Computed values

1. germanium(II) telluride, neutral Ge antisite on the Te site in a sheet, 36-atom cell: r²SCAN thickness between the outermost atoms 4.876 Å, mean outward displacement of first-shell atoms from the defect site -0.231 Å, maximum host-atom displacement 0.233 Å
2. Mo2SSeTe2, neutral Mo vacancy defect (next to 1 S, 2 Se and 3 Te) in a sheet, 36-atom cell: HSE06 thickness between the outermost atoms 3.834 Å, mean outward displacement of first-shell atoms from the defect site -0.089 Å, maximum host-atom displacement 0.197 Å
3. HgPH3 (space group P21/m), sheet, 2 layers: r²SCAN+rVV10 thickness between the outermost atoms 11.29 Å
4. LaHCl2 (space group R3m), sheet, 3 layers: HSE06+D3 thickness between the outermost atoms 16.79 Å, avg. interlayer spacing 6.624 Å
5. Sn3GeS4Se4, neutral S antisite on the Se site (site 3 of 4) in a sheet, 36-atom cell: HSE06 thickness between the outermost atoms 3.316 Å, mean outward displacement of first-shell atoms from the defect site -0.004 Å, maximum host-atom displacement 0.029 Å
6. TiSnS3Se, neutral Se vacancy defect (next to 2 Sn and 1 Ti) in a sheet, 36-atom cell: HSE06 thickness between the outermost atoms 3.155 Å, mean outward displacement of first-shell atoms from the defect site 0.262 Å, maximum host-atom displacement 0.293 Å
7. Rb2MgHF3, (100) film, about 10 Å thick ({100} on the underlying tetragonal axes), with Cs for the outermost Rb: PBEsol thickness between the outermost atoms 8.425 Å, substituent–host nearest-neighbor distance in the film 2.802 Å
8. Hf3PtS8, neutral S vacancy defect (site 4 of 4) in a sheet, 36-atom cell: r²SCAN thickness between the outermost atoms 3.317 Å, mean outward displacement of first-shell atoms from the defect site 0.106 Å, maximum host-atom displacement 0.447 Å
9. Na2LiCoH6, slab cut parallel to the (110) plane, about 7 Å thick, with F for the outermost H: PBEsol thickness between the outermost atoms 7.537 Å, substituent–host nearest-neighbor distance in the film 1.868 Å
10. CsBi2F7, slab cut parallel to the (100) plane, about 7 Å thick (on the ordered crystal's own axes), with H for the outermost F: PBEsol thickness between the outermost atoms 7.332 Å, substituent–host nearest-neighbor distance in the film 1.818 Å
11. Hf2S3Se, neutral Hf vacancy defect (next to 3 S and 3 Se) in a sheet, 36-atom cell: r²SCAN thickness between the outermost atoms 3.409 Å, mean outward displacement of first-shell atoms from the defect site 0.170 Å, maximum host-atom displacement 0.938 Å
12. Sn2PtS6, neutral Sn vacancy defect in a sheet, 27-atom cell: HSE06 thickness between the outermost atoms 3.628 Å, mean outward displacement of first-shell atoms from the defect site -0.299 Å, maximum host-atom displacement 0.814 Å